formula  system  theory  remark  change in vacuum-level discontinuity on dopant incorporation (surface near the dopants minus remote surface) [eV]
a free-standing (101) film of 6 cation layers cut from tetragonal (P42/nmc) ZrO2  indexed on a 3.6 × 3.6 × 5.2 Å cell, with 2 H2O taken up on each face, doped with 2 La for Zr and 1 O vacancy per 45 Å² cell, dopants in the outermost cation layer  r²SCAN+rVV10  not checked against measurements; includes a lasting rearrangement of the host; sensitive to the arrangement of H  -0.59